DFT results

## CuIn (P6/mmm), (10-10) surface, thickness t = 10.7 Å
WC results
remark: doubtful: it includes the strain energy of another functional's geometry
γ_surf: 1.2 J/m2

## La3Ir2PtSn3 (P-62m), (10-10) surface, thickness t = 19.4 Å
PET-OMAD-S (machine-learned potential) results
γ_surf: 1.0 J/m2

## Ge5Si4C (R3m), (11-20) surface, 3.8 Å film
PBEsol results
γ_surf: 0.7 J/m2

## AgCu8 (R-3), (10-11) surface, thickness t = 3.8 Å
SG4 results
remark: doubtful: it includes the strain energy of another functional's geometry
γ_surf: 1.9 J/m2